LaCoSi (P4/nmm) by r²SCAN+rVV10 => average volume per atom 19.7 A^3/atom
cubic HgIn4Te3 (mercury indium telluride) (P-43m) by r²SCAN+rVV10 => average volume per atom 37.4 A^3/atom
(NO2)7Sb8(PO2)F48 (Immm) by optB86b-vdW => average volume per atom 13.8 A^3/atom
hexagonal Bi2Si3O9 (P6_3/m) by r²SCANh => average volume per atom 13.7 A^3/atom